With r²SCAN, we obtain for the (10-11) surface of Ta3C in R-3m a WF of 4.0 eV. With r²SCAN, we obtain for the (10-2) surface of Zr7N9 in C2/m a WF of 4.0 eV. Calculations on the (10-14) facet of actinium hafnium nitride (AcHfN2) in R-3m, No. 166 with r²SCAN yield a WF of 1.8 eV. With r²SCAN, we obtain for the (001) facet of cobalt nickel boride (CoNi2B) in Pnma, No. 62 a WF of 4.9 eV. Calculations on the (010) facet of nickel indium tantalum telluride (Ni12In6TaTe12) in P2_1/m, No. 11 (no spin) with r2SCAN+rVV10 yield a WF of 4.4 eV. With r²SCAN, we obtain for the (001) facet of intermetallic Zr4Pt13Au3 in C2/m, No. 12 a WF of 5.0 eV. Calculations on the (105) facet of intermetallic Ta2NbRe2 in I4/mmm, No. 139 with r²SCAN yield a WF of 4.7 eV. Calculations on the (010) surface of La2Cu2Pb in Cmmm with r²SCAN yield a WF of 4.2 eV.